Compound	Symmetry	Functional	Result
MgLaAgSi₂	I-4m2	PET-MAD-S 1.6 (machine-learned potential)	modulus of rigidity (Hill average) 45.52 GPa; VRH Young's modulus 113.2 GPa; elastic constant C11 136.3 GPa; elastic constant C12 41.94 GPa; elastic constant C13 45.99 GPa; elastic constant C33 122.8 GPa
BaHfN₂	P4/nmm	PBEsol	modulus of rigidity (Hill average) 43.06 GPa; VRH Young's modulus 114.8 GPa; elastic constant C11 176.2 GPa; elastic constant C12 128.0 GPa; elastic constant C13 78.34 GPa
KAgGe₂H₆	Pm	PET-OMat-S (machine-learned potential)	modulus of rigidity (Hill average) 3.37 GPa; VRH Young's modulus 8.74 GPa; Poisson's ratio ν_H in the Hill approximation 0.298; longitudinal acoustic velocity (polycrystalline average) 2.109 km s⁻¹; polycrystalline transverse sound velocity 1.131 km s⁻¹; Debye temperature (elastic) 141.4 K
Nb₂MnAu₉	P4/mmm	PET-OMat-S (machine-learned potential)	modulus of rigidity (Hill average) 18.05 GPa; VRH Young's modulus 51.83 GPa; elastic constant C11 149.2 GPa; elastic constant C12 128.4 GPa; elastic constant C13 126.3 GPa; elastic constant C33 152.7 GPa